Computed values

Ge₅Sn₂C₅ [Pm, No. 6]
functional: GGA-PBEsol
ΔE_f: 0.68 eV/atom

M-type LuTaO₄ [C2/c, No. 15]
functional: MACE-MPA-0 (machine-learned potential)
ΔE_f: -3.46 eV/atom

hexagonal NiSe [P63/mmc]
functional: GGA-PBEsol
ΔE_f: -0.30 eV/atom
observed: NiSe (phase not stated): formation enthalpy -74.893 kJ/mol

SrAgSeF [P4/nmm]
functional: GGA-PBE
ΔE_f: -2.04 eV/atom

SnZnSe₂ [R3m, No. 160]
functional: PBE+D3(BJ)
ΔE_f: -0.40 eV/atom

SnSb [Pmna, No. 53]
functional: PBE+D3
remark: doubtful: it includes the strain energy of another functional's geometry
ΔE_f: 0.06 eV/atom

HgZnSeTe [P3m1, No. 156]
functional: GGA-PBEsol
ΔE_f: -0.32 eV/atom

Sc₂NbVAl₄Sb₄ [C222, No. 21]
functional: LDA
remark: doubtful: it includes the strain energy of another functional's geometry
ΔE_f: -0.29 eV/atom

InAl₂N₃ [Cm, No. 8]
functional: GGA-PBE
remark: doubtful: it includes the strain energy of another functional's geometry
ΔE_f: -0.97 eV/atom

Cu₄Br₃Cl [P4̄3m, No. 215]
functional: r²SCAN
ΔE_f: -0.45 eV/atom

monoclinic AlGaO3 [C2/m]
functional: GGA-PBE
remark: doubtful: it includes the strain energy of another functional's geometry
ΔE_f: -2.35 eV/atom

Al₄NiAg₃ [R3̄m, No. 166]
functional: GGA-PBE
ΔE_f: -0.08 eV/atom